Calculations on AlAuGa in #216 with MACE-MPA-0 (machine-learned potential) yield a lowest zone-center optical phonon frequency (negative if imaginary) of 148.9 cm⁻¹. With GGA-PBEsol, we obtain for an ultrathin sheet of HfSe2Te2V (+1% uniaxial strain along the shortest lattice vector) a magnetic moment per atom of 0.23 μ_B/atom.